DFT results

We ran r2SCAN on Ga3 Y5 (P6_3/mcm, no. 193) and found that its maximum local magnetic moment is 0.08 μB, its spontaneous magnetization is 0.05 T, its abs((N_↑ − N_↓)/(N_↑ + N_↓)) at E_F is 0.0 % and its FM stabilisation energy against the most favourable competing order is 16 meV per magnetic atom.
We ran r2SCAN on Fe2 Mn2 N1 (P4/mmm, no. 123) and found that its maximum local magnetic moment is 3.68 μB, its spontaneous magnetization is 1.00 T, its abs((N_↑ − N_↓)/(N_↑ + N_↓)) at E_F is 48 % and its FM stabilisation energy against the most favourable competing order is -65 meV per magnetic atom.